DFT results

- a Ga vacancy with added 3 H near the interface of amorphous Al2O3 on β-Ga2O3(-201), 2.3 Å into the β-Ga2O3 from interface 1: HSE06 (remark: one site in one model; not checked against measurements) binding energy (positive if bound) relative to 3 free H atoms (Fermi level at mid-gap of β-Ga2O3) 14.98 eV, binding energy (positive if bound) relative to 3 free H atoms (Fermi level at the CBM of β-Ga2O3) 8.81 eV
- Si vacancy with added 3 H near the interface of SiO2 on 4H-SiC(11-20), d = 2.3 Å into 4H-SiC from interface 1: r2SCAN (remark: one site in one model; not checked against measurements) binding energy (positive if bound) relative to 3 free H atoms (Fermi level at the CBM of 4H-SiC) 11.59 eV
- 3H-decorated Si vacancy near the Si<sub>2</sub>N<sub>2</sub>O/Si(001) interface, 3.5 Å on the silicon side of interface no. 1: r2SCAN (remark: one site in one model; a broken-symmetry spin state; includes a wider rearrangement of the stack; not checked against measurements) −ΔE for the capture of 3 free H atoms, with q = 0 before and after capture 10.15 eV